DFT results

We ran DFT-HSE06 on an O vacancy near the interface of amorphous Al2O3 on amorphous SiO2 (1.2 Å into the amorphous Al2O3 from interface 1) (remark: one site in one model; shallow levels aren't counted; the defect moves or rebonds away from this site; includes a wider rearrangement of the stack; a lower structure may be missing) and found that its stable charge with the Fermi level at the CBM of amorphous Al2O3 is -2 e.